Within r2SCAN meta-GGA, the Ba–vacancy complex (Ba(Hf)–Va(O)) in monoclinic HfO2 (O site surrounded by 3 Hf atoms averaging 2.08 Å away, m_tot(q = 0) = 0 μB, m_tot(q = -1) = 1 μB) (remark: such barriers missed their lab check, and real ones can be far lower) is found to have a classical activation energy for electron capture at charge 0, from the CC diagram of 0.07 eV.